Simulation summary

* YScCl6 (yttrium scandium chloride) [R3]: r2SCAN+rVV10 magnetic moment 0.0 μB per atom
* Cs2SrCdBr6 (cesium strontium cadmium bromide) [R-3m]: r2SCAN+rVV10 magnetic moment 0.0 μB per atom
* BiTa2TeSe3 [R3m]: r2SCAN+rVV10 volume 24 Å³ per atom
* RbAuO2 (rubidium gold oxide) [Cmcm]: DD-r2SCANH with spin-orbit coupling excess of the least direct gap over the band gap by DD-r2SCANH 0.54 eV
* SrAg2In [Pmma]: r2SCAN meta-GGA formation energy -0.3 eV per atom
* Pb2GaNbO6 (lead gallium niobium oxide) [R3m]: r2SCAN meta-GGA electron effective mass 1.46 electron masses
* Sn3S2Br2 [C2/m]: r2SCAN meta-GGA electronic permittivity 8.59
* AuTlAs2 (gold thallium arsenide) [C2/m]: DFT (PBEsol) density 9.92 g/cm³, states at Fermi level 0.25 per eV per atom
* GaO [Imm2]: r2SCAN+rVV10 with independent particles and HSE06's gap, where absorption reaches 1 per μm (remark: by direct transitions alone, 0.05 eV above the indirect gap) photon energy at which absorption reaches 1 per μm 3.00 eV
* LiBiSb2 [P-3m1], wavelength: 350, thickness: 10: PBEsol, from the optical spectrum plasma energy of the free electrons 9.93 eV
* Lu2SnI2 (lutetium tin iodide) [P-3m1]: optB86b-vdW calculated band gap 0.0 eV
* Hg3CrO6 (mercury chromium oxide) [R3m], ISPIN = 1: r2SCAN+rVV10 formation energy -1.0 eV per atom
* TlAlF4 (thallium aluminum fluoride) [Cmcm]: HSE06 hybrid DFT static dielectric constant 10
* Y2O2(O2) [C2/m]: HSE06 hybrid DFT electronic permittivity 3.63, lowest optical vibration at Γ 141 cm⁻¹, highest vibration at Γ, with the longitudinal shift 989 cm⁻¹
* BiSn2Te2 (bismuth tin telluride) [R-3m]: r2SCAN meta-GGA formation energy -0.2 eV per atom
* NaCl3 (sodium chloride) [R-3m]: r2SCAN+rVV10 formation energy -1.1 eV per atom